The initial uptake of MoCl5 after the inhibitor trimethylamine (100 Pa; a layer with a one-molecule gap in each cell wherever it stays) on clean Mo(110) vs. a-Si3N4, σ(NH2) = 4.3 nm⁻², σ(NH) = 4.3 nm⁻² (precursor supplied at 10 Pa) was studied in transition-state theory on r²SCAN+rVV10 (no better than guessing on published processes) (remark: this method missed its lab check on sticking probabilities; first steps on ideal surfaces, not a film's selectivity; one patch of a glass that a learned potential made; the slab has a lower form; this approach missed its lab check on selectivity; uptake on Mo(110) may be too high; uptake on Si3N4 may be too high), where its log10 of the uptake rate on Mo(110) over that on Si3N4 (250 °C) equals 0.0, its log10 of the uptake rate on Mo(110) over that on Si3N4 (400 °C) equals 0.1 and its log10 of the uptake rate on Mo(110) over that on Si3N4 (550 °C) equals 0.5.